Q: What does HSE06 at r2SCAN's lattice give for selenium-site chlorine next to zinc-site indium in zincblende ZnSe (charge 0, Cs symmetry) (remark: the structure may be metastable in r2SCAN)?
A: The Cl–Zn separation averaged over 2 neighbours of the defect's chlorine atom (64-site supercell, single-k-point sampling) is 2.365 angstrom.

Task: estimate the HISS result for near-interface O vacancy in HfO₂/Si(001) (6.5 Å into the amorphous HfO2 from interface 1, the upper (001) face of Si against HfO2, total charge +2, reaction: H in the O vacancy + H on a nearby anion → the vacancy + H2) (remark: one path at one site in one model; the end was held apart, and is no minimum; the H2 is bound to the site; a doubtful saddle; no saddle lies above both ends; not checked against measurements).
Answer: back-reaction barrier, E_b,rev 0.00 eV

Q: What does optB86b-vdW on r2SCAN geometries give for La migration by the vacancy mechanism in PtAl2 [Fm-3m] (on Al's site, paired with a vacancy of Al) (remark: the same calculation in r2SCAN missed its lab check; may not be converged with the cell's size)?
A: The activation energy for diffusion with a frozen-in vacancy concentration is 0.07 eV.

Task: estimate the HSE result for Hf on Ge's site next to Si on Ge's site in α-quartz GeO2 [P3121] (charge +1, spin 1/2, about C1 symmetry) (remark: HSE06, which gave the structure, may spread the hole too far).
Answer: spin population summed over all Ge atoms 0.00 electrons, spin population summed over all Hf atoms -0.02 electrons, spin population summed over all O atoms 1.04 electrons and spin population summed over all Si atoms -0.02 electrons

Task: estimate the rev-vdW-DF2 result for the reaction Ru(dmbd)(CO)3* → Ru(CO)3* + dmbd* on Ru(10-15) (dmbd: 2,3-dimethylbutadiene) (remark: it probably has a faster way to split; DFT didn't follow the whole path).
Answer: r(Ru···C) of the scissile bond in the transition structure 2.65 angstrom, magnitude of the TS imaginary frequency with the slab atoms held fixed 51 cm⁻¹, net adsorbate charge at the transition state from Bader analysis -1.27 e and ZPVE correction to the forward barrier height -0.07 eV

Q: What does r²SCAN give for the 11 non-hydroxyl O atoms (those within 4 Å of the defect) at interstitial H (charge -1; as a hydroxyl; nearest metals Ga at 2.4 Å, Zn at 2.6 Å, Zn at 2.7 Å, Zn at 3.1 Å and Ga at 3.2 Å) in amorphous Ga-Zn-O with Ga:Zn = 2:1 (remark: not checked against measurements; a learned potential made the glass; metals trap two of the electrons; without the cell's charged background, about 0.2 eV higher per unit of positive charge)?
A: The average initial-state O 1s core-level binding energy shift relative to the same atoms in the defect-free structure is -0.02 eV.

Q: What does LAK on r2SCAN geometries give for InN (P63mc) with Ge on 2.78% of the In sites (8.9×10²⁰ cm⁻³) (periodic array of neutral dopants, at the undoped r2SCAN lattice, no spin-orbit coupling) (remark: not checked against measurements)?
A: The host-core-aligned shift of the valence band maximum (VBM) with doping is -0.026 eV, the valence-band-edge spectral weight after doping is 93 %, the proportion of the VBM wavefunction residing on Ge is 0.1 %, the E_C(doped) − E_C(undoped) with the host cores aligned is -0.080 eV, the CBM spectral weight is 98 % and the Ge contribution to the conduction band minimum is 1.4 %.

Q: What does HSE06 on r2SCAN+rVV10 geometries give for the Ruddlesden-Popper form of Ca₄Zr₃O₁₀ ((001) film at -2% biaxial strain, space group P21/c) (remark: not checked against measurements; the Ruddlesden-Popper cell can't hold tilts that may lower it)?
A: The calculated band gap is 5.81 eV.

Q: What does HISS give for substitutional germanium next to substitutional selenium in diamond cubic Si [Fd3̄m] (net spin 1 μB at charge +1 and 0 μB at charge 0) (remark: this method missed its lab check)?
A: The donor level (1+/0) above E_v is 1.20 eV and the donor level (1+/0) below E_c is 0.22 eV.

Q: What does RPBE on rescaled r2SCAN geometries give for the V_Zr–F complex in ZrSi₂ [Cmcm] (remark: not checked against measurements)?
A: The log₁₀(N_vac/N_host) for a trapped F fraction of 0.5 at T = 100 °C is -19.2, the log₁₀(N_vac/N_host) for a trapped F fraction of 0.5 at T = 400 °C is -11.0 and the log₁₀(N_vac/N_host) for a trapped F fraction of 0.5 at T = 800 °C is -7.2.

Q: What does LC-ωPBE-D3(BJ)/SMD//B3LYP-D4 give for the aqueous cleavage of the Si-Si bond of SiH2-SiH2 in the ring SiH2(SiH2)4 (a cluster model of amorphous silicon) by OH⁻ (3 further explicit waters, etchant at 1 mol/L, associative path) (remark: this method missed its lab check)?
A: The free energy of the product complex with respect to the isolated reactants at 25 °C is -71.5 kJ mol⁻¹.

Q: What does optB88-vdW//rev-vdW-DF2 give for adsorbed SiFCH₃ on Co/Si-terminated CoSi₂(110) (remark: the same calculation in rev-vdW-DF2 missed its lab check)?
A: The formation energy (gas-phase reference states: CH₄, SiH₄, HF, H₂) is -1.70 eV.